First-principles data

At the hybrid DFT (HSE06) level, Cl₂F₂InRb (P4/mmm) (on the lattice of CsInF2Cl2) shows an absorption edge at α = 10 μm⁻¹ of 6.276 eV, a R at 589 nm of 4.672 %, a real refractive index (589 nm) of 1.552, a 589 nm extinction coefficient of 0.000, a real refractive index (193 nm) of 1.769 and a 193 nm extinction coefficient of 0.168.
According to r²SCAN+rVV10, ordered Al₀.₅In₀.₅SiS₃ (Cm) (-1.2% uniaxial strain along [100]) has a calculated electronic band gap of 1.4 eV.